Calculated properties

compound, system, functional, remark, apparent reaction barrier measured from the isolated neutral dangling bond and gaseous NH3 [eV], "final-state energy on the reaction path, measured from the unreacted neutral dangling bond and isolated NH3 [eV]"
"unsaturated bond on a Ga atom bonded to three As atoms, close to the interface of HfO2 on GaAs(110)", "1.0 Å into the GaAs from interface 2, the lower (110) face of GaAs against HfO2, total charge 0, reaction: Ga• + NH3 → Ga-NH2 + H", HISS, "one path at one site in one model; the released atom ends up bonded, not free; not checked against measurements", 1.23, 0.11